First-principles data

DFT (PBEsol) run on hexagonal cadmium selenide, (10-10) surface, 14.9 Å slab finished: mean nearest-neighbour (NN) spacing = 2.596 Å, film thickness t from the outermost nuclear positions = 12.89 Å, shortest nearest-neighbor distance = 2.518 Å
r2SCAN meta-GGA run on chalcopyrite silver indium telluride, (110) surface, 4.5 Å slab finished: mean nearest-neighbour (NN) spacing = 2.722 Å, film thickness t from the outermost nuclear positions = 3.301 Å, shortest nearest-neighbor distance = 2.705 Å
DFT (PBE) run on AlN (aluminum nitride), (11-20) surface slab, thickness ≈ 11 Å, In substituted for the outermost Al finished: mean nearest-neighbour (NN) spacing = 1.929 Å, height difference Δz between the highest and lowest atoms = 9.811 Å, distance from a substituent to the closest unsubstituted atom of the slab = 2.142 Å
r2SCAN meta-GGA run on BeHgZnTe3 (space group Cm, monoclinic), (010) surface, 4.3 Å slab finished: mean nearest-neighbour (NN) spacing = 2.474 Å, film thickness t from the outermost nuclear positions = 2.593 Å, shortest nearest-neighbor distance = 2.355 Å
DFT (PBEsol) run on TaNbRu2 (space group P4/mmm), (110) surface, 6.4 Å film finished: mean nearest-neighbour (NN) spacing = 2.641 Å, film thickness t from the outermost nuclear positions = 4.446 Å, shortest nearest-neighbor distance = 2.593 Å
DFT (PBEsol) run on Ag2NiSn (space group P4/nmm, tetragonal), (100) surface, 4.2 Å slab finished: mean nearest-neighbour (NN) spacing = 2.613 Å, film thickness t from the outermost nuclear positions = 2.411 Å, shortest nearest-neighbor distance = 2.515 Å
DFT (PBEsol) run on Ni2Si (dinickel silicide) (space group Pnma, orthorhombic), (001) surface, 3.5 Å slab finished: mean nearest-neighbour (NN) spacing = 2.262 Å, film thickness t from the outermost nuclear positions = 2.457 Å, shortest nearest-neighbor distance = 2.183 Å
DFT (PBEsol) run on zinc-blende gallium bismuthide, (110) surface, 9.0 Å slab finished: mean nearest-neighbour (NN) spacing = 2.730 Å, film thickness t from the outermost nuclear positions = 7.337 Å, shortest nearest-neighbor distance = 2.720 Å
DFT (PBE) run on B1 scandium nitride, (001) surface, 13.6 Å slab finished: mean nearest-neighbour (NN) spacing = 2.211 Å, film thickness t from the outermost nuclear positions = 11.17 Å, shortest nearest-neighbor distance = 2.181 Å
PBE+D3(BJ) run on MoReSe4 (space group Cm, monoclinic), freestanding sheet, 1L finished: mean nearest-neighbour (NN) spacing = 2.518 Å, height difference Δz between the highest and lowest atoms = 3.609 Å, length of lattice vector a = 3.207 Å, unit cell dimension b = 5.717 Å
DFT-LDA run on Pb4SnSe5 (space group I4/mmm), (100) surface, 6.4 Å film finished: mean nearest-neighbour (NN) spacing = 2.827 Å, film thickness t from the outermost nuclear positions = 4.165 Å, shortest nearest-neighbor distance = 2.719 Å
DFT (PBEsol) run on ordered PtGe0.5Si0.5 (space group P4mm, tetragonal), (110) surface, 7.3 Å slab finished: mean nearest-neighbour (NN) spacing = 2.467 Å, film thickness t from the outermost nuclear positions = 5.092 Å, shortest nearest-neighbor distance = 2.442 Å
DFT (PBEsol) run on FeCoB2 (space group Pmc21, orthorhombic), (010) surface, 3.9 Å slab finished: mean nearest-neighbour (NN) spacing = 1.859 Å, film thickness t from the outermost nuclear positions = 2.778 Å, shortest nearest-neighbor distance = 1.689 Å
DFT (PBEsol) run on Sc2GaN3 (space group Immm, orthorhombic), (010) surface, 4.5 Å slab finished: mean nearest-neighbour (NN) spacing = 2.120 Å, film thickness t from the outermost nuclear positions = 2.532 Å, shortest nearest-neighbor distance = 2.087 Å
DFT (PBE) run on MnP-type nickel monosilicide (space group Pnma, orthorhombic), (001) surface, 8.4 Å slab finished: mean nearest-neighbour (NN) spacing = 2.283 Å, film thickness t from the outermost nuclear positions = 7.127 Å, shortest nearest-neighbor distance = 2.260 Å
DFT (PBEsol) run on wurtzite indium nitride, (10-10) surface, 9.2 Å slab finished: mean nearest-neighbour (NN) spacing = 2.089 Å, film thickness t from the outermost nuclear positions = 7.157 Å, shortest nearest-neighbor distance = 2.035 Å